First-principles data

Formula, Space group, Theory, Mixing energy relative to Al2S3 and Al2Te3 in the I41md structure [meV atom⁻¹]
monoclinic ordered Al2Te2.5S0.5, Cm, hybrid DFT (HSE06), 0.829
Al4TeS5, Imm2, DFT (r2SCAN), -15.92